With DFT (r2SCAN), we obtain for Sn₅GeSi₃C (space group Cm) a shortest distance from Si to its first shell of neighbours of 2.403 Å and a longest distance from Si to its first shell of neighbours of 2.638 Å.